* amorphous Ga2O3, O atom (bonded to 3 Ga; 2.69 Å from the defect) at an O vacancy (charge +2; the missing O was bonded to 4 Ga; nearest metals Ga at 2.1 Å, Ga at 2.2 Å, Ga at 2.3 Å, Ga at 2.5 Å and Ga at 3.4 Å): LAK on r²SCAN geometries (remark: such values missed their lab check; a learned potential made the glass) quadrupole coupling C_Q of ¹⁷O 4.40 MHz
* gaseous Ti(SiMe3)(OMe)3, name: trimethoxo(trimethylsilyl)titanium: ωB97X-D3(BJ) zero-point energy 6.461 eV
* transition state of the gas-phase ligand exchange Mo(CH2CHCH2)Cp(CO)2 + GeH4 → MoHCp(CO)2 + GeH3CH2CHCH2, reaction step 1 of 2 on the singlet potential energy surface: ωB97X-D3(BJ) Ge-C distance (bond that the reaction forms) 3.82 Å, Ge-C Mayer bond order (bond that the reaction forms) 0.00
* amorphous In-Zn oxide (In:Zn = 1:5), O atom (bonded to 2 In and 2 Zn at 2.02 to 2.23 Å), defect-free, quenched sample 4: DFT (r2SCAN) (remark: such values missed their lab check; a learned potential made the glass) quadrupole coupling C_Q of ¹⁷O 2.32 MHz, field-gradient asymmetry η 0.32
* O vacancy near the interface between amorphous HfO2 and monolayer MoS2, HfO2 on top, 6.1 Å into the amorphous HfO2 from interface 1, total charge +2, reaction: H in the O vacancy + H on a nearby anion → the vacancy + H2: r²SCAN+rVV10 (remark: one path at one site in one model; the reactants have a lower arrangement; not checked against measurements) forward barrier 0.31 eV
* Mo3Si (Pm-3n, No. 223), point defect Al_Mo, rich limits from the elemental reference phases or the onset of spontaneous vacancy formation, neglecting secondary compound phases: DFT (r2SCAN) (remark: not checked against measurements) solution energy (Mo-rich, Al from bulk Al) 0.91 eV, solution energy (Si-rich, Al from bulk Al) 0.47 eV
* H-capped Si(110) with H bonded 1:1 to the top-layer Si atoms, Ru atom (bonded to 4 O) of intact adsorbed RuO4, θ = 0.80 nm⁻²: r²SCAN ΔSCF on r²SCAN+rVV10 geometries (remark: not checked against measurements; at best metastable, as a reacted form is lower; a bond of the surface opens; less sure for a transition metal in a compound) initial-state part of the Ru 3d5/2 shift (relative to Ru bonded to 4 O in gaseous RuO4) -3.11 eV
* Ge(100)-(2×1), with one H on each dimer atom, etch step (*Ge)2(*GeH)GeF + HCl(g) → (*Ge)2GeClF + *GeH2 (HCl breaking the Ge-Ge dimer bond), 1.28 nm² cell: rev-vdW-DF2//r²SCAN+rVV10 (remark: not checked against measurements) adsorption energy before reaction (negative if bound) -0.40 eV
* pristine (-111) facet of m-HfO2, O atom (bonded to C, and to Hf of the surface; O-C 1.27 Å, O-surface Hf 2.17 Å) of intact adsorbed W(CO)6, θ = 0.76 nm⁻²: r²SCAN+rVV10 height above the adsorbate-free surface's top heavy atom 1.2 Å
* pristine RuAl(110), ordered monolayer of the phosphonic acid C6H7O3P (R-PO(OH)2 → RPO3H* + ½ H2, R = phenyl), 3.19 molecules per square nanometre, with 2 in the computational cell: r²SCAN+rVV10 on rev-vdW-DF2 geometries (remark: this kind of calculation missed its lab check; r2SCAN+rVV10's magnetism here may be an artefact; such changes were mostly too negative; a ring has leant over, and binds through its carbons) change in work function on coating -0.28 eV
* Pt2Al3 (P-3m1, No. 164), free-standing [10-10] nanowire (d = 1.03 nm), 38 atoms per unit cell, composition Al22Pt16: DFT (r2SCAN) (remark: not checked against measurements) excess energy over the bulk crystal (0 K, surplus atoms referred to Pt metal) 0.682 eV/atom, excess energy per nominal surface area (0 K, surplus atoms referred to Pt metal) 1.76 J/m²
* c-BN, point defect H_i, overall spin moment 1 μB when the defect charge is 0, 0 μB when it is -1, metastable arrangement when it is 0: HISS mass-weighted displacement ΔQ between the charge states (0/-1) 1.53 amu^½ Å, largest displacement of an atom between the charge states (0/-1) 0.43 Å